Simulation summary

Within DFT (r2SCAN), trigonal Th2UO6 (space group P-3m1) is found to have a maximum on-site magnetic moment of 1.72 μ_B, a saturation magnetization of 0.18 T and an energy of the lowest non-ferromagnetic order relative to the ferromagnetic state of 4 meV per magnetic atom.
cubic MnNi6Al (space group Fm-3m) was studied in DFT (r2SCAN), where its cell volume per atom equals 11 Å³/atom.
Within DFT (r2SCAN), rhombohedral BiSnS2 (space group R-3m) is found to have a cell volume per atom of 25 Å³/atom.
Within r2SCAN+U, K2Mn2(SeO3)3 (space group R3m) is found to have a net magnetic moment μ of 0.0 Bohr magnetons per atom.
CsPbBr3 (space group Cmcm) was studied in DFT (r2SCAN), where its E_form equals -1.5 eV atom⁻¹.
hexagonal ScReB4 (space group P6/mmm) was studied in DFT (r2SCAN), where its E_form equals -0.4 eV atom⁻¹.
WGa4 (space group Im-3m) was studied in DFT (r2SCAN), where its cell volume per atom equals 20 Å³/atom.
Within r2SCAN+rVV10, rhombohedral RbAcS2 (space group R-3m) is found to have an E_form of -2.2 eV atom⁻¹.
monoclinic Ra2CaBr6 (space group P21/c) was studied in r2SCAN+rVV10, where its net magnetic moment μ equals 0.0 Bohr magnetons per atom.
cubic Gd3LuAs4 (space group Pm-3m) was studied in DFT (r2SCAN), where its cell volume per atom equals 25 Å³/atom.
orthorhombic BaZnSb (space group Immm) was studied in DFT (r2SCAN), where its cell volume per atom equals 32 Å³/atom.
Within DFT (r2SCAN), orthorhombic AlAsO4 (space group Pbcn) is found to have a net magnetic moment μ of 0.0 Bohr magnetons per atom.
Within DFT (r2SCAN), tetragonal LuTiGe (space group P4/nmm) is found to have a net magnetic moment μ of 0.2 Bohr magnetons per atom.
tetragonal TlAlCl4 (space group I41/a) was studied in r2SCAN+rVV10, where its cell volume per atom equals 28 Å³/atom.
rhombohedral Ni4As3Se5 (space group R3) was studied in DFT (r2SCAN), where its cell volume per atom equals 17 Å³/atom.
rhombohedral MgSn2Cl6 (space group R-3) was studied in r2SCAN+rVV10, where its net magnetic moment μ equals 0.0 Bohr magnetons per atom.